Calculated properties

- CsKMnH6 (F-43m), (110) surface, 6.0 Å film: PBEsol largest spin moment on one atom 2.947 μB
- Ga4TeSe3 (P3m1, no. 156), substitutional silicon on the gallium site (site 1 of 4), 6.25% Si: PBE+D3(BJ) lattice constant a 3.874 Å, lattice constant c 15.84 Å, mean distance from the doped site to its 4 nearest neighbours 2.400 Å, change in volume per atom -0.256 %
- rock salt HfN (001) surface (Fm-3m, no. 225), 4.5 Å film: PBE density of states within about 0.2 eV of the Fermi level 0.470 states/eV per atom
- CsCl-type VMn, neutral vanadium-on-manganese antisite defect, 32-atom cell, Mn-rich: SCAN (remark: doubtful: it includes the strain energy of another functional's geometry) formation energy 1.23 eV
- Sr2HfRuO6 (100) surface (I4/m, no. 87), 8.4 Å film: PBEsol mean distance to the nearest neighbour 2.053 Å, distance between the film's outermost nuclei 7.670 Å, shortest distance between two atoms 1.816 Å
- Sn2PtS6 (P-3m1, no. 164), substitutional nitrogen on the sulfur site (site 1 of 3), 1 in 24: LDA (remark: doubtful: it includes the strain energy of another functional's geometry) substitution energy 3.24 eV
- zinc blende CdO (110) surface, 10.9 Å film: PBEsol ionization energy 5.77 eV
- GaSe, neutral vacant gallium site in a sheet, 36-atom cell, Se-rich: MACE-MPA-0+D3(BJ) (machine-learned potential) formation energy 1.14 eV
- In2AlAs3 (11-20) surface (P3m1, no. 156), 4.3 Å film: HSE06 calculated band gap 2.35 eV
- beta-CoAl (110) surface, 9.9 Å film: LDA density of states within about 0.2 eV of the Fermi level 0.557 states/eV per atom
- ZrTi3O8 (Pm, no. 6), substitutional niobium on the titanium site (site 3 of 3), 1 in 6: PBEsol substitution energy 1.77 eV
- Bi4Sb2S9, ultrathin sheet: BLYP electron affinity 4.92 eV
- In2GaAlN4 (Cm, no. 8): PET-OMAD-S (machine-learned potential) volume 13.1 Å³/atom
- MgZn3Ge4O12 (C2, no. 5): SevenNet-l3i5 (machine-learned potential) shear modulus (Hill average) 34.30 GPa, Young's modulus (Hill average) 86.89 GPa, highest zone-centre vibration of the computed cell 817.8 cm⁻¹, energy of mixing from MgGeO3 and ZnGeO3 in the C2/c structure 0.396 meV/atom, Poisson's ratio (Hill average) 0.267, longitudinal speed of sound in a polycrystal 4.768 km/s
- ScInAl2N4 (R-3m, no. 166): PET-MAD-S 1.6+D3(BJ) (machine-learned potential) volume 10.0 Å³/atom
- HfZrTiN3 (11-20) surface (P3m1, no. 156), 4.7 Å film: r2SCAN density of states within about 0.2 eV of the Fermi level 0.575 states/eV per atom